r2SCAN + harmonic transition-state theory predicts that O vacancy near the amorphous Al2O3/amorphous InGa3Zn2O8 interface (4.9 Å into the amorphous InGa3Zn2O8 from interface 1, total charge 0, reaction: the O vacancy + H2 → 2 H on its cations) (remark: one path at one site in one model; only H's modes are counted; no tunnelling; not checked against measurements) has a kinetic isotope effect on the forward rate, hydrogen over deuterium (at 125 °C) of 4.1, a kinetic isotope effect on the forward rate, hydrogen over deuterium (at 400 °C) of 2.7, a kinetic isotope effect on the reverse rate, hydrogen over deuterium (at 125 °C) of 2.2 and a kinetic isotope effect on the reverse rate, hydrogen over deuterium (at 400 °C) of 1.7.
r2SCAN + harmonic transition-state theory predicts that a Si dangling bond with mixed back-bonding (two O, one Si) near SiO2-covered Si(110) (1.4 Å into the amorphous SiO2 from interface 1, total charge 0, reaction: Si-H → bare Si + H in a nearby bond) (remark: one path at one site in one model; the bonds that change differ from those named; a lower spin state wasn't relaxed; only H's modes are counted, with one too many at the saddle; no tunnelling; the same calculation in HSE06 missed its lab check) has a kinetic isotope effect on the forward rate, hydrogen over deuterium (at 125 °C) of 1.7, a kinetic isotope effect on the forward rate, hydrogen over deuterium (at 400 °C) of 1.3, a kinetic isotope effect on the reverse rate, hydrogen over deuterium (at 125 °C) of 1.5 and a kinetic isotope effect on the reverse rate, hydrogen over deuterium (at 400 °C) of 1.2.
r2SCAN + harmonic transition-state theory gives a C DB backed by three Si atoms near the interface of SiO2 with the polar faces of 4H-SiC, interface model 3 (0.8 Å into the 4H-SiC from interface 2, the C face, (000-1), of 4H-SiC against SiO2, total charge 0, reaction: C-H → bare C + H in a nearby bond) (remark: one path at one site in one model; the bonds that change differ from those named; only H's modes are counted; no tunnelling; the same calculation in HSE06 missed its lab check) a kinetic isotope effect on the forward rate, hydrogen over deuterium (at 125 °C) of 3.6, a kinetic isotope effect on the forward rate, hydrogen over deuterium (at 400 °C) of 2.2, a kinetic isotope effect on the reverse rate, hydrogen over deuterium (at 125 °C) of 3.2 and a kinetic isotope effect on the reverse rate, hydrogen over deuterium (at 400 °C) of 2.1.
r2SCAN + harmonic transition-state theory gives a regular O atom near the interface of amorphous SiO2 on amorphous InGaZnO4 (1.3 Å into the amorphous InGaZnO4 from interface 1, total charge +1, reaction: O-H → H on another O, sought towards the channel's middle) (remark: one path at one site in one model; may include a change elsewhere in the stack; only H's modes are counted; no tunnelling; not checked against measurements) a kinetic isotope effect on the forward rate, hydrogen over deuterium (at 125 °C) of 3.3, a kinetic isotope effect on the forward rate, hydrogen over deuterium (at 400 °C) of 2.2, a kinetic isotope effect on the reverse rate, hydrogen over deuterium (at 125 °C) of 3.2 and a kinetic isotope effect on the reverse rate, hydrogen over deuterium (at 400 °C) of 2.1.
r2SCAN + harmonic transition-state theory gives regular zinc-oxygen bond near the interface of amorphous Al2O3 on amorphous InGaZn4O7 (0.2 Å into the amorphous Al2O3 from interface 1, total charge 0, reaction: Zn-O + H2 → Zn-H + H-O) (remark: one path at one site in one model; only H's modes are counted, with one too many at the saddle; no tunnelling; not checked against measurements) a kinetic isotope effect on the forward rate, hydrogen over deuterium (at 125 °C) of 0.9, a kinetic isotope effect on the forward rate, hydrogen over deuterium (at 400 °C) of 1.1, a kinetic isotope effect on the reverse rate, hydrogen over deuterium (at 125 °C) of 1.2 and a kinetic isotope effect on the reverse rate, hydrogen over deuterium (at 400 °C) of 1.1.